DFT results

r²SCAN predicts that Heusler Fe$_{2}$VSi has a slope of ω(P) for the highest-energy phonon of 3.2 cm-1/GPa, a mode Grüneisen parameter of the highest-frequency phonon of 1.88, a lowest mode Grüneisen constant from 50 cm-1 upwards of 1.74 and a volumetric elastic modulus of 207 GPa.